Calculated properties

DFT (r2SCAN) run on Sc₂InSe₄(100) surface [Cmcm, no. 63], Sc₂InSe₄ termination above Sc₂InSe₄ finished: work function = 4.65 eV
DFT (r2SCAN) run on Ge₂ON₂(110) surface [Cmc2₁, no. 36], GeN termination above O finished: surface energy = 1.50 J/m2
hybrid DFT (HSE06) run on KNaCuSi₄O₁₀(010) surface [P1̄, no. 2], O termination above O, from the bulk band edges finished: ionization potential = 6.33 eV
DD-RSH-CAM run on Pb₂NbO₂(SeO₃)₂Cl [P2₁, no. 4], Cl antisite on the O site, Wyckoff position 2a (0.33, 0.51, 0.76) finished: transition level above valence band (+1/0) = 3.41 eV, transition level below conduction band (+1/0) = 1.24 eV, transition level above valence band (0/-1) = 3.50 eV, transition level below conduction band (0/-1) = 1.16 eV
hybrid DFT (HSE06) run on ScMoF₆(100) surface [Fm3̄m, no. 225], half a layer of F termination above ScMoF₄ and 2 F, from the bulk band edges finished: electron affinity = 3.86 eV
PBE0 run on InGaZnO₄ [P2/m, no. 10], Sn–W defect pair (Sn_{Ga}–W_{In}), ordered alloy (remark: Sn_Ga–W_In(+4) can rearrange into a lower defect; Sn_Ga–W_In(+4) may not be converged; W_In(+3) may not be converged) finished: binding energy (positive if they attract) (Sn_Ga(+1) + W_In(+3) → Sn_Ga–W_In(+4)) = -0.75 eV
hybrid DFT (HSE06) run on kyanite (Al₂SiO₅) [P1̄, no. 2], vanadium-for-Al substitution, lattice site 2i, frac. coords [0.45, 0.7, 0.7] finished: emission width at 300 K (hole capture at charge -1) = 0.79 eV
DFT (r2SCAN) run on thiospinel CuIr2S4 [Fd-3m], (111) surface, ending in half a plane of Ir over Cu finished: outer atoms move out from slab middle (Ir) = -0.15 Å
DFT (r2SCAN) run on Sc₃C₄ [P4/mnc, no. 128], neutral vacant Sc site, Wyckoff position 16i (0.1, 0.71, 0.14), Sc-rich limit finished: formation energy = 5.01 eV
r2SCAN with HSE06 band edges run on Sc2Se3 [C2/m], Hf on Sc's site, site 4g at 0 0.33 0, in the growth that favours it most finished: formation energy with Fermi level in mid gap = -0.63 eV
r2SCAN+rVV10 run on Pt₂Te₃ [R3̄m, no. 166], Sn at infinite dilution (remark: it replaces Te) finished: heat of solution at saturation = 0.52 eV, change of volume = -1.4 Å³ per solute atom
r2SCAN with HSE06 band edges run on Sr₃WN₄ [Pmn2₁, no. 31], W antisite on the N site, site 4b, x/a = 0.2, y/b = 0.69, z/c = 0.55 (remark: further charges may be stable) finished: zero phonon line (electron capture at charge +2) = 1.86 eV, relaxation energy (electron capture at charge +2) = 0.69 eV, mean phonon energy (electron capture at charge +2) = 40 meV, lower bound on the Huang Rhys factor (electron capture at charge +2) = 17.1, classical barrier to nonradiative capture (electron capture at charge +2) = 0.49 eV, emission peak if radiative (electron capture at charge +2) = 1.16 eV
r2SCAN+rVV10 run on La6Ir2Te3Se [C2/m], (100) surface, ending in La over TeSe finished: work function = 2.54 eV
r2SCAN+rVV10 with HSE06 band edges run on MgGa₂SnAs₄ [I4̄2m, no. 121], Cr-for-Sn substitution (remark: further charges may be stable) finished: emission width at 300 K (electron capture at charge 0) = 0.23 eV
r2SCAN with HSE06 band edges run on cubic BaF2 [Fm-3m], Mn on Ba's site finished: unpaired electrons (charge -3) = 4
r2SCAN+rVV10 run on KPrS₂(101̄4) surface [R3̄m, no. 166], S termination above KPr (remark: 4f levels left out) finished: filled surface states above valence top = 0.17 eV, tensile surface stress averaged over directions = 0.5 N/m
r2SCAN+U run on calcite-type FeBO₃(101̄1) surface, half a layer of Fe termination above O finished: surface energy = 1.27 J/m2
DFT (r2SCAN) run on Tl₂Fe₃S₄(101) surface [Ibam, no. 72], S termination above S finished: empty surface states below conduction bottom = 0.23 eV, tensile surface stress averaged over directions = 0.2 N/m
r2SCAN+U run on SrNi₄O₈(011̄5) surface [R3̄m, no. 166], O termination above O and SrNi₂, from the bulk band edges finished: ionization potential = 4.59 eV
r2SCAN with HSE06 band edges run on beta-B₂O₃, Si-for-B substitution, optimal growth conditions for forming the defect (remark: further charges may be stable) finished: formation energy with Fermi level at valence band top (charge +1) = -2.17 eV, formation energy with Fermi level at valence band top (charge 0) = 4.91 eV, formation energy with Fermi level at valence band top (charge -1) = 10.36 eV
DD-RSH-CAM run on CsNO₂ [P3₁21, no. 152], F-for-O substitution finished: transition level above valence band (+1/0) = 2.35 eV, transition level below conduction band (+1/0) = 5.35 eV
hybrid DFT (HSE06) run on BaBi2O6 [P-31m], Bi vacancy finished: transition level above valence band (+3/+2) = 1.17 eV, transition level below conduction band (+3/+2) = 1.64 eV, transition level above valence band (+2/+1) = 1.27 eV, transition level below conduction band (+2/+1) = 1.54 eV, transition level above valence band (+1/0) = 1.99 eV, transition level below conduction band (+1/0) = 0.83 eV
r2SCAN+rVV10 run on Si₀.₉₃₈Cr₀.₀₆₂Se₂ [P2₁/c, no. 14], chemically disordered alloy finished: volume = 27.1 Å³/atom
hybrid DFT (HSE06) run on Ga₇BN₈(021) surface [Cm, no. 8], N termination above Ga₄N₃, from the bulk band edges finished: electron affinity = 2.16 eV